short-circuited MoSi$_2$(001)/Hf$_{0.5}$Zr$_{0.5}$O$_2$(001)/MoSi$_2$(001) capacitor with a ferroelectric Pca2_1 film and Si-terminated electrodes, 8 cation planes thick, ordered alloy, tetragonal MoSi2 strained to fit the film, abrupt single-domain model, polarization counted from cubic fluorite, planes counted from the interface that the polarization points away from; r²SCAN+rVV10 (remark: not checked against measurements); average cation Bader charge in cation layer 7: 2.67 e; average cation Bader charge in cation layer 8: 2.40 e
hydroxylated (101) face of α-cristobalite (SiO$_2$) bearing 4.9 Q³ silanols per nm², etch step (*O)3Si(SH) + H2O(g) → (*O)3Si(OH) + H2S(g) (H2O replacing SH), cell area 1.63 nm²; transition-state theory on rev-vdW-DF2//r²SCAN+rVV10 (remark: r2SCAN+rVV10 missed its lab check on barriers; a higher saddle may lie on the way); common logarithm of the rate in s⁻¹ per empty site for crossing the barrier from the gas at 1 Torr and 25 °C: -8.5; common logarithm of the rate in s⁻¹ per empty site for crossing the barrier from the gas at 1 Torr and 250 °C: -4.1; common logarithm of the rate in s⁻¹ per empty site for crossing the barrier from the gas at 1 Torr and 600 °C: -1.6; log₁₀[k(25 °C)/s⁻¹] for reaction from the adsorbed complex: -8.4; log₁₀[k(250 °C)/s⁻¹] for reaction from the adsorbed complex: 0.6; log₁₀[k(600 °C)/s⁻¹] for reaction from the adsorbed complex: 5.3
hydrogen-terminated germanium (111) with one Ge-H bond per top-layer atom, etch step (*Ge)3GeH + H2O(g) + NH3(g) → (*Ge)3Ge(OH) + H2(g) + NH3(g) (H2O replacing H, with NH3 as the proton's relay), cell area 1.25 nm²; transition-state theory on r²SCAN+rVV10 (remark: this method missed its lab check on barriers); log₁₀[k(25 °C)/s⁻¹] for reaction from the adsorbed complex: -10.0; log₁₀[k(250 °C)/s⁻¹] for reaction from the adsorbed complex: -1.3; log₁₀[k(600 °C)/s⁻¹] for reaction from the adsorbed complex: 3.3
O_i in a-In-Ga-O (In:Ga = 1:2), site that forms a peroxide in charge state 0, with O–Ga bond lengths of 1.90 and 2.05 Å for one O and 1.97 and 2.01 Å for the other, E$_F$ at the CBM, referenced to ½O$_2$; HSE06 (relaxed in HSE06) (remark: a learned potential made the glass; not checked against measurements, and a related check on crystals missed; one site in one model; includes a lasting rearrangement of the glass); ΔE$_f$ (charge 0): 1.30 eV
scission of AlH(CH$_3$)$_2$I* into AlH(CH$_3$)$_2$* and I* on γ-TiAl(110) terminated by Al; RPBE//rev-vdW-DF2 (remark: an adsorbate has partly split; only an estimate, as no saddle converged); energy barrier for the surface reaction from the adsorbed initial state: 0.19 eV
aqueous cleavage of the Si-O bond of Si(CH2SiH3)(OH)2-OSiH3 (a cluster model of a low-k film or a silane's monolayer) by HF with H3O⁺, associative route in 1 M pre-associated etchant with 3 extra explicit solvent waters; ωB97M-V/SMD//B3LYP-D4 (remark: this method missed its lab check; in ωB97M-V/SMD it lies below a neighboring minimum, so is no barrier from that side); Gibbs free energy change from the isolated reactants to the second transition state (hydrogen transfer) at 25 °C: 24.2 kJ/mol; ΔG‡ of TS4 (H transfer) measured from the separated reactants at 25 °C: 40.7 kJ/mol; Gibbs energy at 25 °C of the fifth transition state, in which the silicon–oxygen bond breaks, measured from the separate reactants: 40.6 kJ/mol
gaseous CMe2, name: dimethylcarbon; PBE0-D3(BJ)//ωB97X-D3(BJ) (remark: not checked against measurements; a ground state's spin is unsure); vertical ionization energy: 8.09 eV; ionization energy (adiabatic): 7.29 eV
H-saturated Si(100)-2×1 (two H per dimer, one on each Si), band of the symmetric C-H stretch of CH3 bonded to C (3 modes per cell) at the reacting site after the step Si-H* + Hf(NEtMe)4 → Si-Hf(NEtMe)3* + HNEtMe, 1.2 nm² surface cell; PBEsol (remark: not checked against measurements; the product may have lower forms); I$_{IR}$ per cell (E ⊥ surface): 20 km/mol
Pca2₁ HfO$_2$ with 6.25% Si on the cation sites, +2% biaxial strain relative to the polar phase's (001) plane, lowest-energy orientation for this phase, one Hf$_{30}$Si$_2$O$_{64}$ SQS cell; r2SCAN (remark: not checked against measurements); calculated band gap (counting any defect levels): 5.0 eV
bare a-InGaZnO$_4$ surface, surface In atom (bonded to 4 O, and to F of the adsorbate; 4.1 Å below the adsorbate-free surface's top heavy atom) beside reacted HF (split into F (on In and Zn) and H (on O)), θ = 0.86 nm⁻²; r²SCAN on r²SCAN+rVV10 geometries (remark: one small patch, and a learned potential made the glass; other products may be lower); In Bader charge (ground state): 1.97 e; Bader charge on core-ionised In, counting the hole's positive charge: 2.37 e
Al3Sc (Pm-3m), L12 structure, in shear on (111) along [11-2], other stresses relaxed; r2SCAN (remark: this method missed its lab check); ideal shear strength (first maximum of the true stress): 7.26 GPa; normalized ideal shear strength τ$_{max}$/G: 0.086
initially bare diamond(100), with symmetric dimers (2×1), after adsorbing 15.8 F per nm², 1.01 nm² cell; RPBE//r²SCAN+rVV10 (remark: r2SCAN+rVV10 missed its lab check on level shifts; r2SCAN+rVV10's magnetism here may be an artefact); shift of the vacuum level from the unmodified surface, relative to the potential deep in the slab: 1.37 eV
W (110), bare, HfCl4 adsorbed on a full inhibitor layer of trichloro(propyl)silane (bound by Si(nPr)Cl3 → SiC3H7* + 3 Cl*; 1.3 per nm²), less one molecule per cell,, surface cell area 1.48 nm²; transition-state theory on r²SCAN+rVV10 (remark: not checked against measurements; with estimated vibrations); Arrhenius activation energy of molecular desorption at 250 °C: 3.01 eV; log10(A$_{des}$ / s⁻¹) for molecular desorption at 250 °C: 18.3; 150 °C rate constant for desorption as the intact molecule, as log10(k/s⁻¹): -17.6; 250 °C rate constant for desorption as the intact molecule, as log10(k/s⁻¹): -10.7; 350 °C rate constant for desorption as the intact molecule, as log10(k/s⁻¹): -6.0
Zr at the Mo(110)/α-quartz SiO$_2$(0001) coincidence interface with O-terminated SiO$_2$, one impurity atom per 1.19 nm², near-coincidence match of 17:6 surface cells, in-plane rotation 4.7°, misfit accommodated by straining SiO$_2$ -0.9% and -4.3%; r2SCAN (remark: this method missed its lab check; an idealized interface, with no sites tried inside the SiO2; the partner has distorted; the conductor would break within itself first; the fracture surfaces are metastable; the bare oxygen-rich face may have a lower form); solute-induced change in the work of separation per solute atom in the Rice-Wang model, solute on the Mo side after fracture (negative = embrittling): 0.78 eV; ΔW$_{sep}$ (solute on the Mo fracture surface): 0.10 J m-2
SiH$_4$/CoSi(100) with mixed Co/Si termination; rev-vdW-DF2 (remark: this method missed its lab check on binding energies); harmonic-oscillator adsorption free energy at 10 Pa, 200 °C: 0.06 eV; harmonic-oscillator adsorption free energy at 10 Pa, 300 °C: 0.29 eV; harmonic-oscillator adsorption free energy at 10 Pa, 400 °C: 0.52 eV
F_O defect in a-In-Ga-Zn-O with a cation ratio of In:Ga:Zn = 10:1:1, mean over 3 sites with 4 In around the replaced O; HSE06 (remark: a learned potential made the glass; not checked against measurements); energy of reaction of ½F$_2$ with the oxygen vacancy of charge +2 to give a filled site of charge +1 (Fermi level at the bottom of the conduction band, negative if energetically favourable): -4.48 eV
hydroxylated α-Al$_2$O$_3$(0001) slab carrying 15.3 bridging OH groups per square nanometer of surface, O atom (in H2HfO2; bonded to H and Hf; one of 2 alike) of the adsorbed product of the step O-H* + O-Hf(OH)3* → (O)2Hf(OH)2* + H2O (earlier: HfCl4 binds at O-H and loses Cl as HCl, then H2O replaces the grafted group's Cl with OH, releasing HCl (three times)), θ = 0.73 nm⁻²; PBEsol ΔSCF on r²SCAN+rVV10 geometries (remark: not checked against measurements; the product may have lower forms); XPS chemical shift of O 1s vs. O bonded to 2 H in H$_2$O(g): -4.49 eV
P42/nmc Hf$_{0.5}$Zr$_{0.5}$O$_2$ containing 12.5 cation% Al, 6.25 cation% Ge and compensating vacancies on 3.12% of O sites, zero stress, one Hf$_{13}$Zr$_{13}$Al$_4$Ge$_2$O$_{62}$ special quasirandom structure (SQS); PBEsol (remark: not checked against measurements; the tetragonal cell is distorted, and is tetragonal only on average); calculated band gap (counting any defect levels): 3.9 eV
BPSG oxide with atomic ratios B/Si = 3/14 and P/Si = 2/14 (simulation cell Si$_{28}$B$_6$P$_4$O$_{75}$), reaction B-O + NH3 → B-NH2 + H-O of one molecule with one B-O bond, for cleavage of one typical 1.37 Å bond between the B under attack (bound to 3 O) and the departing O (bound to 1 B and 1 Si, bond angle 138°); r²SCAN+rVV10 (remark: this method missed its lab check on reaction energies; the glass is a bond-switching model); Δ$_r$E relative to the infinitely separated molecule and glass, negative if exoergic: 0.20 eV
excess Rh atom in non-crystalline SiO$_2$, Fermi level in the centre of the gap; HSE06 on r²SCAN geometries (remark: not checked against measurements; a learned potential made the glass); stable charge state q: 1 e
NH adsorbate layer on the Si termination of hexagonal MoSi$_2$(10-11), supercell area of 1.07 nm²; rev-vdW-DF2 (remark: not checked against measurements; the surface itself rearranges; lies above a mixture of thinner and denser layers in rev-vdW-DF2; may be far too high, as forms that rebuild the surface were set aside); adlayer formation energy per adsorbate at 16.9/nm², with gaseous NH$_3$ and H$_2$ as reference states: -0.23 eV
bare Cu(111), reaction Ru(EtCp)2 → C14H17Ru* + H* (by C-H scission; Ru(EtCp)2 = bis(ethylcyclopentadienyl)ruthenium) at a full inhibitor layer of diethyl sulfide (bound by Et2S → C4H9S* + ½ H2; 2.7 per nm²), 1.48 nm² cell; rev-vdW-DF2//r²SCAN+rVV10 (remark: not checked against measurements; an unconfirmed saddle; the inhibitors move aside, over an unknown barrier); E$_{TS}$ − E(separated reactants): 1.25 eV; ΔE‡ (from the adsorbed state): 1.84 eV; TS energy on the inhibited surface relative to that on the uninhibited surface, each at its best site: 0.91 eV
gaseous IrCp(CNMe), name: (cyclopentadienyl)(methyl isocyanide)iridium; r²SCAN-D4//ωB97X-D3(BJ) (remark: a ground state's spin is unsure); relative electronic energy of the singlet (triplet = 0): 0.10 eV
transfer of a cyclo[CCHCHCHCH] ligand from Ta(cyclo[CCHCHCHCH])(CO)$_4$* to the Si-terminated TaSi$_2$(10-12) surface, leaving Ta(CO)$_4$*; RPBE//rev-vdW-DF2 (remark: this method puts whole depositions too far uphill; the surface itself rearranges); reaction energy E$_{rxn}$, non-interacting separate adsorbates: -0.81 eV